Calculated properties

HSE06-D3(BJ)//r2SCAN+rVV10 run on α-quartz SiO2(0001) with 9.7 × 10¹⁴ F atoms/cm², etch step (*O)2SiF2 + CH3F(g) → (*O)SiF3 + *OCH3 (CH3F breaking the Si-O back bond), 1.44 nm² cell (remark: not checked against measurements) finished: adsorption energy of the pre-reaction complex (negative if exothermic) = -0.16 eV, reaction energy from separated reactants to product = 0.54 eV, ΔE_r for the best of the sites examined (separated reactants to product) = 0.43 eV
PBEsol ΔSCF on r2SCAN geometries run on wurtzite GaN (space group P6_3mc), Va_N–Zn_Ga complex, charge +2, atom: N with 3 Ga at 1.90 to 1.94 Å and 1 Zn at 1.94 Å, 1.9 Å from the defect (remark: such values missed their lab check) finished: N 1s core-level shift (CLS) referenced to the ideal bulk crystal = 0.42 eV
HSE06 + Boltzmann transport with a constant mean free path run on Y4Rh9Si5 (space group R-3m), r2SCAN structure (remark: the same calculation in r2SCAN missed its lab check; so anisotropic that a polycrystal's value can lie far from the mean) finished: n_H(295 K) from the magnitude of the mean Hall coefficient = 1.02 ×10²² cm⁻³, 295 K Hall mobility per nm of MFP = 2.76 cm²/Vs
ωB97M-V/SMD//B3LYP-D4 run on aqueous cleavage of the Si-O bond of SiF2-O in the ring SiF2O(SiH2O) (a cluster model of strained SiO2) by water, 3 further explicit waters, in pure water, associative path (remark: this method missed its lab check; the change with temperature is unreliable; rough, as its top isn't a saddle) finished: Gibbs free energy barrier at 80 °C (largest rise from the reactants or any preceding minimum) = 32.9 kJ/mol, decadic logarithm of the Eyring–Polanyi rate per bond in s⁻¹ at 80 °C in neat water = 8.0, Gibbs free energy barrier at 160 °C (largest rise from the reactants or any preceding minimum) = 43.4 kJ/mol, decadic logarithm of the Eyring–Polanyi rate per bond in s⁻¹ at 160 °C in neat water = 7.7
optB88-vdW//rev-vdW-DF2 run on HBr adsorbed on the Mo(321) surface (remark: the same calculation in rev-vdW-DF2 missed its lab check on binding energies) finished: adsorption free energy in the harmonic approximation at 200 °C and 10 Pa = 0.46 eV, adsorption free energy in the harmonic approximation at 300 °C and 10 Pa = 0.67 eV, adsorption free energy in the harmonic approximation at 400 °C and 10 Pa = 0.88 eV
r2SCAN run on Cu (space group Fm-3m), Cl migration by the interstitial mechanism, at the highest saddle for diffusion in three dimensions, Cl next to 4 Cu finished: Bader charge on Cl = -0.56 e, chlorine atomic volume V from Bader partitioning = 13.8 Å^3
r2SCAN run on Ti (space group P6_3/mmc), Pt substituting for Ti at the I2 intrinsic stacking fault on (0001) (remark: this method missed its lab check; this method probably overstates the magnetism) finished: change in fault energy per 1% of sites, estimated for a dilute random solid solution = -22.3 mJ/m²
r2SCAN+rVV10 run on isolated Rh atom on suspended defect-free graphene, strained 2% biaxially in tension, where it lands, in a periodic sheet of 72 atoms finished: adatom-side work function = 4.06 eV
transition-state theory on RPBE//r2SCAN+rVV10 run on uncovered Ru(0001) surface, reaction AlMe2* → AlMe* + Me* (further dissociation; following AlMe3 → AlMe2* + Me*; the grafted Al is bonded to three Ru of the surface), 1.01 nm² cell (remark: not checked against measurements; a higher saddle may lie on the way; a ligand had already left the adsorbed group, unlike in the equation; the starting fragment isn't quite the equation's; the surface rearranged as it relaxed) finished: log10 of the rate coefficient for crossing the barrier, in s⁻¹, at 100 °C = -6.4, log10 of the rate coefficient for crossing the barrier, in s⁻¹, at 200 °C = -2.7, log10 of the rate coefficient for crossing the barrier, in s⁻¹, at 300 °C = -0.3, log10 of the rate coefficient for crossing the barrier, in s⁻¹, at 400 °C = 1.5
PBEsol run on tetragonal (P42/nmc) HfO2 with C on 3.12% of the cation sites, stress-free, one quasi-random Hf31CO64 cell (remark: not checked against measurements; the tetragonal cell is distorted, and is tetragonal only on average) finished: ⟨ε_∞⟩ = 5.05
r2SCAN+rVV10 on rescaled r2SCAN geometries run on TaN (space group P-6m2), B trapped at a vacancy of N, B next to 6 Ta, including the vacancy's formation, B taken from α-rhombohedral B, removed N referred to the pure element (remark: not checked against measurements) finished: solution energy without ZPE correction = 3.16 eV
ωB97M-V/SMD//B3LYP-D4 run on breaking of the Y-O bond in a cluster model of Y2O3, Y(OH)2(H2O)-OY(OH)2(H2O), on reaction with H3PO4 in the aqueous phase, 3 further explicit waters, etchant at 1 mol/L, an alternative to the lowest path found, a path on which the metal first binds the new group (remark: this method missed its lab check; rough, as a constrained structure stands in for a saddle; the metal has fewer neighbors than in many solids, so may react far more easily than its film; the metal may hold too few waters; ωB97M-V's barriers on metals are below measured ones; forms with a further bridge, which can be much lower, were left out) finished: Gibbs free energy barrier at 25 °C (largest rise from the reactants or any preceding minimum) = 57.9 kJ/mol
ωB97M-V/SMD//B3LYP-D4 with no outer waters run on complexation of aqueous [Ru(HO2)(OH)3(H2O)2] by H2O2 to form [Ru(HO2)2(OH)2(H2O)2] with loss of H2O, ligand, in any protonation state: peroxide (remark: not checked against measurements, and ωB97M-V/SMD's mean absolute error on binding constants is 8.1 log units) finished: log K at 25 °C = 2.9, standard molar Gibbs energy of reaction at 25 °C = -16.4 kJ/mol
ωB97X-D3(BJ) run on gaseous SiMe(OEt)2, name: diethoxo(methyl)silicon finished: center–ligand internuclear distance R(Si–C) = 1.864 Å, center–ligand internuclear distance R(Si–O) = 1.652 Å, angle subtended at Si by C and O = 106 °, O–Si–O valence angle = 113 °
r2SCAN-D4//ωB97X-D3(BJ) run on reaction La(SH)(g) + e⁻ → La⁺(g) + SH⁻(g) + e⁻ (remark: not checked against measurements; an atom's spin-orbit lowering may be too small) finished: thermochemical threshold at 0 K = 7.10 eV
r2SCAN+rVV10 run on non-crystalline SiC hydrogenated to 42 at.% H (cell formula Si40C44H60), reaction Si-Si + NH3 → Si-NH2 + H-Si of one molecule with one Si-Si bond, at one 2.31 Å bond picked as typical, with the attacked Si bonded to 1 H, 2 C and 1 Si, and the leaving Si to 2 C and 2 Si at angles of 103°, 113° and 114° to the bond, in the product (remark: the glass is a bond-switching model) finished: d(Si_attacked–Si_leaving) = 3.41 Å, internuclear distance r between the attacked silicon and the nitrogen of the attacking molecule = 1.70 Å, distance between the N of the molecule and the transferred H = 2.72 Å, distance between the leaving Si and the transferred H = 1.46 Å